{"compound": "a-InGaZnO₄ (cooling rate 270 K/ps)", "system": "Zn atom (bonded to 3 O; to 4 O without the defect; 1.83 Å from the defect) at an O vacancy (charge 0; the missing O was bonded to 1 In, 1 Ga and 2 Zn; nearest metals Zn at 1.8 Å, Ga at 1.9 Å, In at 2.0 Å, Zn at 2.5 Å and Zn at 3.7 Å)", "method": "LAK on r2SCAN geometries", "remark": "such values missed their lab check; a learned potential made the glass", "⁶⁷Zn NMR quadrupolar coupling parameter C_Q [MHz]": -19.3}
{"compound": "bare Si(100) slab with p(2×2) dimer buckling", "system": "surface Si atom (bonded to 3 Si, and to N of the adsorbate; 0.3 Å below the adsorbate-free surface's top heavy atom) beside reacted SiH(NMe2)3 (split into C4H13N2Si (on Si) and C2H6N (on Si)), coverage 0.85 per nm²", "method": "r2SCAN ΔSCF on r2SCAN+rVV10 geometries", "remark": "its lab check passed, but had no case like this; other products may be lower", "Si 2p3/2 binding energy (referenced to the vacuum level of the adsorbate-free surface, calibrated to one measured line) [eV]": 104.79, "Si 2p3/2 relative binding energy (substrate line set to zero) [eV]": 0.54, "Si 2p3/2 BE shift from the substrate line (initial-state part only) [eV]": 0.29, "ΔBE_final(Si 2p3/2) vs. substrate peak [eV]": 0.25}
{"compound": "α-quartz silica", "space_group": "#154", "system": "Cuᵢ-C_Si complex, charge +1, C2 symmetry, local vibrational mode: the highest of 4", "method": "r²SCAN", "remark": "the structure may be metastable in r2SCAN; may lie within the host's longitudinal optical band", "proportion of the vibrational mode's kinetic energy localised on the carbon of the defect": 0.29, "mode kinetic energy fraction on O at 1.36 Å from the defect C atom (higher value of 2 such neighbors)": 0.07, "proportion of the vibrational mode's kinetic energy carried by an O neighbour 1.36 Å away from the C of the defect (lesser share of 2 such neighbours)": 0.07, "mode kinetic energy fraction on the larger contributor of 2 nearby O atoms": 0.07, "fraction of the mode's kinetic energy on a nearby O atom (smaller contribution of 2 such atoms)": 0.07, "inclination to the c axis of the motion of the carbon atom in the defect [deg]": 31}
{"compound": "the intermediate in the aqueous oxidation of the Si-H bond of Si(OSiH3)2(SiH3)-H (a cluster model of silicon's native oxide) by H2O2", "system": "3 further explicit waters, etchant at 1 mol/L, multistep oxidation; at this point: adduct", "method": "B3LYP-D4/C-PCM", "Si(central)–H(leaving) bond length [Å]": 1.486}
{"compound": "monoclinic hafnia", "system": "Cu_Hf defect, charge -1, spin 1, about C1 symmetry, nucleus: Hf with 7 O at 2.04 to 2.24 Å, 3.08 Å from the atom with the most spin", "method": "r2SCAN on HSE06 geometries", "remark": "the ground state is unsure", "net spin within the atom's Voronoi cell [electrons]": -0.004}
{"compound": "oxidative reaction of the HO₂⁻ ion with the Ge–Ge linkage of Ge(GeH₃)₂F–GeH₃ (a molecular model of germanium) in aqueous medium", "system": "3 further explicit waters, etchant at 1 mol/L, multistep oxidation", "method": "ωB97M-V/SMD//B3LYP-D4", "remark": "this method missed its lab check", "free energy of the pre-reaction complex with respect to the isolated reactants at 25 °C [kJ mol⁻¹]": 15.6, "ΔG of the adduct intermediate with respect to the separate reactants at 25 °C [kJ mol⁻¹]": -9.5, "G_rel of TS2 (Ge–O formation, Ge–Ge and O–O scission, 25 °C, zero at isolated reactants) [kJ mol⁻¹]": 76.2, "Gibbs free energy change from the separated reactants to the product complex at 25 °C [kJ mol⁻¹]": -373.0}
{"compound": "amorphous Si3N4 with 4.3 NH2 and 4.3 NH per nm²", "system": "reaction Mo(CO)6 → MoC6O6(NH2)* (in which the surface's Si-N bond parts, with what it took from the surface in brackets) at a full inhibitor layer of butanoic acid (bound by nPrCOOH + NH2* → C4H7O2* + NH3; 4.3 per nm²), 1.16 nm² cell", "method": "optB88-vdW//r2SCAN+rVV10", "remark": "not checked against measurements; its edge-sharing tetrahedra may be unusually reactive; one patch of a glass that a learned potential made; the slab has a lower form", "reaction energy before product desorption, relative to the separated reactants [eV]": 0.58}
{"compound": "bare Mo(110)", "system": "surface Mo atom (bonded to 10 Mo, and to Cl and Si of the adsorbate; 0.1 Å above the adsorbate-free surface's top heavy atom; one of 5 alike) beside reacted Si2Cl6 (split into 2 × ClSi (on Mo) and 4 × Cl (on Mo)), coverage 0.89 per nm²", "method": "r2SCAN ΔSCF on r2SCAN+rVV10 geometries", "remark": "its lab check passed, but had no case like this; other products may be lower", "Mo 3d5/2 core-level binding energy relative to EF (calibrated against one experimental peak) [eV]": 227.85, "Mo 3d5/2 relative binding energy (substrate line set to zero) [eV]": -0.05, "Mo 3d5/2 BE shift from the substrate line (initial-state part only) [eV]": 0.05, "ΔBE_final(Mo 3d5/2) vs. substrate peak [eV]": -0.10}
{"compound": "non-crystalline In-Ga oxide of metal composition In:Ga = 1:2", "system": "O atom (bonded to 3 Ga; 3.52 Å from the defect) at interstitial H (charge +1; as a hydroxyl; nearest metals Ga at 2.5 Å, Ga at 2.6 Å, In at 2.7 Å, Ga at 2.7 Å and In at 2.9 Å)", "method": "HSE06 on r2SCAN geometries", "remark": "such values missed their lab check; a learned potential made the glass; includes a lasting rearrangement of the glass", "C_Q (e²qQ/h) of ¹⁷O [MHz]": 6.10}
{"compound": "beta-Ga2O3", "space_group": "C2/m", "system": "W on Ga's site, charge +3, on the Ga site with 6 O at 1.94 to 2.07 Å", "method": "r²SCAN", "mean net Bader charge of 2 oxygen atoms located 1.9 Å from the center of the defect (algebraically lower of 2 site types there) [e]": -1.22, "average Bader charge of 2 O atoms 1.9 Å from the defect center (higher-valued of 2 types at that distance) [e]": -1.15, "average Bader charge of 2 O atoms 2.0 Å from the defect center [e]": -1.27, "average Bader charge of 4 Ga atoms 3.2 Å from the defect center [e]": 1.99, "Bader charge of one O atom 3.4 Å from the defect center [e]": -1.28, "average Bader charge of 4 Ga atoms 3.4 Å from the defect center [e]": 1.92}
{"compound": "4H-polytype SiC(0001̄) covered by H", "system": "reaction NH3(g) + H* → NH2* + H2(g) (exchange with a surface group; the two bonds swap partners) at a surface C atom, 0.98 nm² cell", "method": "rev-vdW-DF2//r2SCAN+rVV10", "remark": "not checked against measurements", "activation barrier relative to the adsorbed state [eV]": 4.54, "ΔE‡ measured from the infinitely separated reactants [eV]": 4.42, "ΔE‡_rev (adsorbed products) [eV]": 3.37, "maximum uphill energy along the full pathway through desorption, from any state to any later one [eV]": 4.54}
{"compound": "HZO", "space_group": "#7", "system": "N_O-C_O complex, an ordered alloy, in its lowest form at each charge", "method": "DD-r2SCAN", "remark": "not checked against measurements", "donor level (0/+) above Ev [eV]": 3.91, "dε(+1/0)/dP, referenced to the VBM [meV/GPa]": -14, "rate of change with pressure of EC − ET for the (+1/0) level [meV/GPa]": 27}
{"compound": "CH₂CHCHO* + O* → CH₂CHCO* + OH* on Ru(0001)", "method": "optB88-vdW//rev-vdW-DF2", "remark": "the same calculation in rev-vdW-DF2 missed its lab check", "transition-state energy relative to the separately adsorbed reactants [eV]": 1.56}
{"compound": "t-phase Hf₀.₅Zr₀.₅O₂ (P42/nmc) with 12.5% In (cation-site basis) and 3.12% compensating O vacancies (O-site basis)", "system": "stress-free, one quasi-random Hf14Zr14In4O62 cell", "method": "r2SCAN+rVV10", "average effective coordination number of In": 6.1, "mean bond length around In [Å]": 2.189, "average effective coordination number of Hf": 6.6, "mean bond length around Hf [Å]": 2.139, "average effective coordination number of Zr": 6.7, "mean bond length around Zr [Å]": 2.152}
{"compound": "non-crystalline Ga-Zn oxide of metal composition Ga:Zn = 1:5", "system": "O atom (bonded to 4 Zn at 1.92 to 2.18 Å), defect-free, quenched sample 2", "method": "LAK on r2SCAN geometries", "remark": "such values missed their lab check; a learned potential made the glass", "C_Q (e²qQ/h) of ¹⁷O [MHz]": -1.76}
{"compound": "gas-phase reaction AlH2(NMe2) → AlH2 + NMe2", "method": "ωB97M-V//PBE0-D3(BJ)", "remark": "not checked against measurements", "ΔH_diss(298 K) of the bond [kJ mol⁻¹]": 405.1, "Gibbs free energy change of the reaction at 298 K and 1 bar [kJ mol⁻¹]": 351, "Gibbs free energy change of the reaction at 500 K and 1 bar [kJ mol⁻¹]": 316, "Gibbs free energy change of the reaction at 700 K and 1 bar [kJ mol⁻¹]": 281}